DFT results

scalar-relativistic r2SCAN run on Ti + Bi system (two neutral atoms in free space), most stable electronic state found, E = 0 for the dissociated atoms (remark: not checked against measurements) finished: interaction energy (0.3 Å apart) = 10224.2 eV, interaction energy (0.35 Å apart) = 6843.3 eV, interaction energy (0.4 Å apart) = 4691.2 eV, interaction energy (0.45 Å apart) = 3325.5 eV, interaction energy (0.5 Å apart) = 2428.6 eV, interaction energy (0.6 Å apart) = 1357.6 eV
scalar-relativistic ωB97M-V run on S + Kr system (two neutral atoms in free space), most stable electronic state found, E = 0 for the dissociated atoms (remark: not checked against measurements) finished: interaction energy (1.8 Å apart) = 3.631 eV, interaction energy (2 Å apart) = 1.630 eV, interaction energy (2.2 Å apart) = 0.966 eV, interaction energy (2.4 Å apart) = 0.850 eV, interaction energy (2.6 Å apart) = 0.515 eV, interaction energy (2.8 Å apart) = 0.232 eV
scalar-relativistic LDA run on free pair of neutral osmium atoms, most stable electronic state found, E = 0 for the dissociated atoms (remark: not checked against measurements; lacks spin-orbit coupling, which matters here) finished: interaction energy (1.8 Å apart) = -4.212 eV, interaction energy (2 Å apart) = -6.362 eV
scalar-relativistic Hartree-Fock run on N + Ne system (two neutral atoms in free space), most stable electronic state found, E = 0 for the dissociated atoms (remark: not checked against measurements) finished: interaction energy (2.2 Å apart) = 0.338 eV, interaction energy (2.4 Å apart) = 0.156 eV, interaction energy (2.6 Å apart) = 0.071 eV
scalar-relativistic CCSD(T) run on He + Li system (two neutral atoms in free space), most stable electronic state found, E = 0 for the dissociated atoms (remark: not checked against measurements) finished: interaction energy (0.6 Å apart) = 22.71 eV, interaction energy (0.7 Å apart) = 14.00 eV, interaction energy (0.8 Å apart) = 8.661 eV, interaction energy (0.9 Å apart) = 5.385 eV, interaction energy (1 Å apart) = 3.382 eV, interaction energy (1.1 Å apart) = 2.162 eV
scalar-relativistic CCSD(T) run on an isolated pair of neutral Al and Fe atoms, lowest electronic state found, relative to the separate atoms (remark: not checked against measurements; less sure, as one determinant describes the pair poorly) finished: interaction energy (1.1 Å apart) = 35.85 eV, interaction energy (1.2 Å apart) = 22.97 eV, interaction energy (1.3 Å apart) = 14.99 eV, interaction energy (1.8 Å apart) = 1.289 eV
scalar-relativistic r2SCAN run on Tc + Hf system (two neutral atoms in free space), most stable electronic state found, E = 0 for the dissociated atoms (remark: not checked against measurements) finished: interaction energy (0.35 Å apart) = 10340.3 eV, interaction energy (0.4 Å apart) = 7073.0 eV, interaction energy (0.45 Å apart) = 4946.3 eV, interaction energy (0.5 Å apart) = 3470.7 eV, interaction energy (0.6 Å apart) = 1820.1 eV, interaction energy (0.7 Å apart) = 1029.1 eV
scalar-relativistic CCSD(T) run on Al + Xe system (two neutral atoms in free space), most stable electronic state found, E = 0 for the dissociated atoms (remark: not checked against measurements) finished: interaction energy (2 Å apart) = 4.910 eV, interaction energy (2.2 Å apart) = 2.604 eV, interaction energy (2.4 Å apart) = 1.400 eV, interaction energy (2.6 Å apart) = 0.751 eV, interaction energy (2.8 Å apart) = 0.391 eV, interaction energy (3 Å apart) = 0.188 eV
scalar-relativistic CCSD(T) run on Tc + Pd system (two neutral atoms in free space), most stable electronic state found, E = 0 for the dissociated atoms (remark: not checked against measurements; less sure, as one determinant describes the pair poorly) finished: interaction energy (1.8 Å apart) = 2.646 eV, interaction energy (2 Å apart) = -0.735 eV, interaction energy (2.2 Å apart) = -1.873 eV
scalar-relativistic LDA run on an isolated pair of neutral Mg and K atoms, lowest electronic state found, relative to the separate atoms (remark: not checked against measurements) finished: interaction energy (1.5 Å apart) = 12.34 eV, interaction energy (1.6 Å apart) = 9.124 eV, interaction energy (1.8 Å apart) = 5.376 eV, interaction energy (2 Å apart) = 3.406 eV, interaction energy (2.2 Å apart) = 2.222 eV, interaction energy (2.4 Å apart) = 1.324 eV
scalar-relativistic CCSD(T) run on Ti + Cs system (two neutral atoms in free space), most stable electronic state found, E = 0 for the dissociated atoms (remark: not checked against measurements) finished: interaction energy (0.4 Å apart) = 3688.7 eV, interaction energy (0.45 Å apart) = 2690.5 eV, interaction energy (0.5 Å apart) = 1978.8 eV, interaction energy (0.6 Å apart) = 1091.8 eV, interaction energy (0.7 Å apart) = 650.3 eV, interaction energy (0.8 Å apart) = 415.7 eV
scalar-relativistic ωB97M-V run on Ge + Lu system (two neutral atoms in free space), most stable electronic state found, E = 0 for the dissociated atoms (remark: not checked against measurements) finished: interaction energy (0.8 Å apart) = 457.5 eV, interaction energy (0.9 Å apart) = 278.2 eV, interaction energy (1 Å apart) = 174.7 eV, interaction energy (1.1 Å apart) = 111.1 eV, interaction energy (1.2 Å apart) = 71.02 eV, interaction energy (1.3 Å apart) = 45.64 eV
scalar-relativistic MP2 run on an isolated pair of neutral Sr and Re atoms, lowest electronic state found, relative to the separate atoms (remark: not checked against measurements; lacks spin-orbit coupling, which matters here) finished: interaction energy (2 Å apart) = 2.437 eV, interaction energy (2.2 Å apart) = 1.509 eV, interaction energy (2.4 Å apart) = 1.325 eV, interaction energy (2.6 Å apart) = 0.635 eV
scalar-relativistic CCSD(T) run on Na + Cl system (two neutral atoms in free space), most stable electronic state found, E = 0 for the dissociated atoms (remark: not checked against measurements) finished: interaction energy (0.9 Å apart) = 68.18 eV, interaction energy (1 Å apart) = 46.26 eV, interaction energy (1.1 Å apart) = 32.38 eV, interaction energy (1.2 Å apart) = 22.79 eV, interaction energy (1.3 Å apart) = 15.51 eV, interaction energy (1.4 Å apart) = 9.791 eV
scalar-relativistic ωB97M-V run on Ne + Si system (two neutral atoms in free space), most stable electronic state found, E = 0 for the dissociated atoms (remark: not checked against measurements) finished: interaction energy (1.4 Å apart) = 5.149 eV, interaction energy (1.5 Å apart) = 3.522 eV, interaction energy (1.6 Å apart) = 2.450 eV, interaction energy (1.8 Å apart) = 1.213 eV, interaction energy (2 Å apart) = 0.594 eV, interaction energy (2.2 Å apart) = 0.277 eV
scalar-relativistic ωB97M-V run on an isolated pair of neutral C and Te atoms, lowest electronic state found, relative to the separate atoms (remark: not checked against measurements) finished: interaction energy (1.6 Å apart) = -2.565 eV, interaction energy (1.8 Å apart) = -4.453 eV
scalar-relativistic Hartree-Fock run on an isolated pair of neutral Ag and Hg atoms, lowest electronic state found, relative to the separate atoms (remark: not checked against measurements) finished: interaction energy (0.4 Å apart) = 8332.0 eV, interaction energy (0.45 Å apart) = 5809.4 eV, interaction energy (0.5 Å apart) = 4180.3 eV, interaction energy (0.6 Å apart) = 2325.0 eV, interaction energy (0.7 Å apart) = 1343.6 eV, interaction energy (0.8 Å apart) = 795.1 eV
scalar-relativistic PBE0 run on Be + Ba system (two neutral atoms in free space), most stable electronic state found, E = 0 for the dissociated atoms (remark: not checked against measurements) finished: interaction energy (1.5 Å apart) = 9.698 eV, interaction energy (1.6 Å apart) = 7.009 eV, interaction energy (1.8 Å apart) = 3.799 eV, interaction energy (2 Å apart) = 1.976 eV, interaction energy (2.2 Å apart) = 0.921 eV, interaction energy (2.4 Å apart) = 0.381 eV
scalar-relativistic Hartree-Fock run on an isolated pair of neutral Ge and I atoms, lowest electronic state found, relative to the separate atoms (remark: not checked against measurements) finished: interaction energy (2.2 Å apart) = -0.820 eV
scalar-relativistic ωB97M-V run on an isolated pair of neutral Sc and Br atoms, lowest electronic state found, relative to the separate atoms (remark: not checked against measurements) finished: interaction energy (1.2 Å apart) = 55.70 eV, interaction energy (1.3 Å apart) = 37.09 eV, interaction energy (1.4 Å apart) = 23.88 eV, interaction energy (1.5 Å apart) = 14.78 eV, interaction energy (1.6 Å apart) = 8.459 eV, interaction energy (1.8 Å apart) = 1.048 eV
scalar-relativistic r2SCAN run on Br + Ir system (two neutral atoms in free space), most stable electronic state found, E = 0 for the dissociated atoms (remark: not checked against measurements; lacks spin-orbit coupling, which matters here) finished: interaction energy (1.1 Å apart) = 133.5 eV, interaction energy (1.2 Å apart) = 82.51 eV, interaction energy (1.3 Å apart) = 50.64 eV, interaction energy (1.4 Å apart) = 30.44 eV, interaction energy (1.5 Å apart) = 17.52 eV, interaction energy (1.6 Å apart) = 9.246 eV
scalar-relativistic LDA run on an isolated pair of neutral Ti and Sb atoms, lowest electronic state found, relative to the separate atoms (remark: not checked against measurements) finished: interaction energy (1.2 Å apart) = 71.15 eV, interaction energy (1.3 Å apart) = 46.11 eV, interaction energy (1.4 Å apart) = 29.83 eV, interaction energy (1.5 Å apart) = 19.23 eV, interaction energy (1.6 Å apart) = 11.64 eV, interaction energy (1.8 Å apart) = 2.756 eV
scalar-relativistic r2SCAN run on Te + Hg system (two neutral atoms in free space), most stable electronic state found, E = 0 for the dissociated atoms (remark: not checked against measurements) finished: interaction energy (0.4 Å apart) = 8905.7 eV, interaction energy (0.45 Å apart) = 6235.1 eV, interaction energy (0.5 Å apart) = 4523.2 eV, interaction energy (0.6 Å apart) = 2544.9 eV, interaction energy (0.7 Å apart) = 1477.6 eV, interaction energy (0.8 Å apart) = 889.7 eV
scalar-relativistic Hartree-Fock run on an isolated pair of neutral Mn and Zn atoms, lowest electronic state found, relative to the separate atoms (remark: not checked against measurements) finished: interaction energy (0.25 Å apart) = 8036.1 eV, interaction energy (0.3 Å apart) = 5206.7 eV, interaction energy (0.35 Å apart) = 3564.5 eV, interaction energy (0.4 Å apart) = 2500.2 eV, interaction energy (0.45 Å apart) = 1717.4 eV, interaction energy (0.5 Å apart) = 1205.0 eV